Simulation summary

Task: estimate the optB88-vdW result for HoMnO3 in P63cm (remark: 4f moments left out).
Answer: Mn spin moment 3.05 Bohr magnetons
As measured, it has an ordered moment of 3.5 μB (hexagonal, for Mn, 4.2 K).

Task: estimate the LAK result for alpha-manganese(II) sulfide.
Answer: Mn spin moment 4.38 Bohr magnetons
In experiments on it, the ordered moment is 5 μB (α, for Mn, low temperature, neutron diffraction).